1. Y2Au2Cd [P4/mbm]: r2SCAN theoretical energy band gap 0.00 eV
2. monoclinic CsB(OH)4·2H2O [No. 5]: HSE06 theoretical energy band gap 6.97 eV
3. rhombohedral ZnGeP2S6 [No. 146]: GW (G0W0 from r2SCAN) theoretical energy band gap 3.23 eV
4. Ba2Pd2Ge [Fdd2]: r2SCAN theoretical energy band gap 0.00 eV
5. rhombohedral K2Ti5C3O4 [No. 166]: r2SCAN theoretical energy band gap 0.00 eV
6. tetragonal Sr2H2IBr [No. 129]: DD-r2SCANH with spin-orbit coupling theoretical energy band gap 5.34 eV
7. rhombohedral Cs5AgCl4 [No. 166]: HSE06 theoretical energy band gap 2.03 eV
8. trigonal CaBe2As2 [No. 164]: GW (G0W0 from r2SCAN) theoretical energy band gap 1.71 eV